bare Rh(111), surface Rh atom (bonded to 9 Rh, and to 2 C of the adsorbate; 0.2 Å above the adsorbate-free surface's top heavy atom) beside intact adsorbed dicobalt hexacarbonyl tert-butylacetylene, coverage 1.01 per nm² by r2SCAN on r2SCAN+rVV10 geometries (remark: at best metastable, as a reacted form is lower) -> Bader effective charge of rhodium in the ground state 0.05 e, q_Bader(Rh) with the core hole (hole charge included) -0.06 e